Simulation summary

compound & space group & theory & average distance d$_{avg}$ from In to the 4 nearest atoms [Å] \\
\hline
InGaO$_3$ & Cm, #8 & DFT (PBEsol) & 2.090 \\
Lu3Pt3InSn2 & Amm2 & r2SCAN meta-GGA & 2.803 \\